I$\bar{4}$2d ZnSnAs$_2$(110) on R$\bar{3}$m TlSbTe$_2$(10$\bar{1}$1); r2SCAN+rVV10 with HSE06 band edges; barrier height for holes going from ZnSnAs$_2$ to TlSbTe$_2$: -0.224 eV; barrier height for electrons going from TlSbTe$_2$ to ZnSnAs$_2$: 0.309 eV
P4/mmm TiAlN$_2$(001) [rock salt (100)] deposited on I4/mmm Ca$_4$Bi$_2$O(001); r2SCAN+rVV10 with HSE06 band edges (remark: this method failed a lab check: a barrier's change between two metals on one substrate); E$_c$ − E$_F$ at the interface: -0.0308 eV; E$_F$ − E$_v$ at the interface: 0.954 eV